| compound | symmetry | measured | functional | formation energy [eV/atom] |
|---|---|---|---|---|
| ZnPdF6 | P21/c | - | r2SCAN+rVV10 | -1.88 |
| magnesium beryllium selenide Mg₃BeSe₄ | P4̄3m | - | r2SCAN+rVV10 | -1.28 |
| CsCrBr2Cl | Cc | - | r2SCAN+rVV10 | -1.61 |
| Na₄NbO₄Cl | P1̄ | - | GGA-PBE | -2.09 |
| lithium strontium niobium nitride Li₃Sr₂NbN₄ | C2/c | - | r²SCAN | -1.02 |
| vanadium cobalt boride VCo₂B₄ | P4₂/mmc | - | r²SCAN | -0.51 |
| potassium nickel aluminum fluoride KNiAlF₆ | Imma | - | r2SCAN+rVV10 | -3.20 |
| K-Pt-Ga compound KPtGa₂ | R3̄m | - | r²SCAN | -0.51 |
| TiMnCo | Imma | - | GGA-PBE | -0.29 |
| rubidium niobium vanadium oxide RbNbV₂O₈ | Pnma | - | r2SCAN+rVV10 | -2.69 |
| H₃PO₂ | P2₁ | H3PO2 (phase not stated): formation enthalpy = -141 kcal/mol | optB86b-vdW | -1.00 |
| Th4Pa3Rh3 | P63mc | - | r²SCAN | -0.47 |
| PtBTe3 | R-3 | - | HSE06+D3 | -0.26 |
| Rb2VO3 | Cmcm | - | r2SCAN+U | -2.25 |
| tetragonal CsAgCl₂ | - | - | rev-vdW-DF2 | -1.37 |
| Cu₂TeS₃ | P31m | - | r2SCAN+rVV10 | -0.08 |
| rubidium scandium oxide RbSc₃O₅ | P6̄m2 | - | HSE06 | -3.22 |
| AgAuSe | Fddd | - | r2SCAN+rVV10 | -0.04 |
| AcTh₂PS₄ | I4/mcm | - | r2SCAN+rVV10 | -2.17 |
| (CH₅N)(S₆)₂ | P1 | - | rev-vdW-DF2 | -0.03 |
| Ba₂LuO₃Br | P4/nmm | - | r²SCAN | -3.19 |
| cerium scandium arsenide CeScAs | I4/mmm | - | r²SCAN | -1.14 |
| silver nickel fluoride AgNiF₆ | P1̄ | - | GGA-PBE | -1.32 |
| barium strontium chromium selenide BaSrCr₂Se₄ | Pmmn | - | GGA-PBE | -1.16 |